DFT results

monoclinic CuAlCl4 (P2/m, #10), -1.2% uniaxial deformation along [100] by r²SCAN (remark: doubtful) => hole effective mass mh* harmonically averaged over directions 4.829 m_e
M'-LuTaO4, +1.5% uniaxial deformation along [010] by LAK => hole effective mass mh* harmonically averaged over directions 2.523 m_e
rhombohedral Li8HfO6 (R-3, #148), pressure: 2.5 GPa by vdW-DF-cx => hole effective mass mh* harmonically averaged over directions 1.253 m_e
monoclinic YSc2In3N6 (C2/m, #12), (010)-plane biaxial strain: +1% by revTPSS (remark: doubtful) => hole effective mass mh* harmonically averaged over directions 0.558 m_e